Within ωB97M-V//ωB97X-D3(BJ), gaseous SiFCl2Br (name: bromodichlorofluorosilane) is found to have an energy of the relaxed cation relative to the cation at the neutral geometry of -0.46 eV.

Within ωB97M-V//ωB97X-D3(BJ), gaseous TeHI (name: hydridoiodotellurium) is found to have an energy of the relaxed cation relative to the cation at the neutral geometry of -0.01 eV and an anion relaxation energy (E_relaxed − E_neutral geometry) of -1.04 eV.

gaseous WCl5(OEt) (name: pentachloro(ethoxo)tungsten) was studied in ωB97M-V//ωB97X-D3(BJ) (remark: the ion is at best metastable), where its energy of the relaxed cation relative to the cation at the neutral geometry equals -1.05 eV.

gaseous TaBr2 (name: tantalum dibromide) was studied in ωB97M-V//ωB97X-D3(BJ) (remark: a ground state's spin is unsure), where its energy of the relaxed cation relative to the cation at the neutral geometry equals -0.39 eV and its anion relaxation energy (E_relaxed − E_neutral geometry) equals -0.02 eV.

Within ωB97M-V//ωB97X-D3(BJ), gaseous FeI2(CO)2 (name: dicarbonyldiiodoiron) (remark: a ground state's spin is unsure; spin-contaminated) is found to have an E(cation, rearranged minimum) − E(cation, neutral geometry) of -0.30 eV.

Within ωB97M-V//ωB97X-D3(BJ), gaseous Ru(O2CH)2 (name: bis(formato)ruthenium) is found to have an energy of the relaxed cation relative to the cation at the neutral geometry of -0.19 eV.

gaseous GaMe2 (name: dimethylgallium) was studied in ωB97M-V//ωB97X-D3(BJ), where its energy of the relaxed cation relative to the cation at the neutral geometry equals -1.16 eV and its anion relaxation energy (E_relaxed − E_neutral geometry) equals -0.36 eV.

gaseous Si(CH2tBu)(OMe)3 (name: trimethoxy(neopentyl)silane) was studied in ωB97M-V//ωB97X-D3(BJ), where its energy of the relaxed cation relative to the cation at the neutral geometry equals -0.92 eV.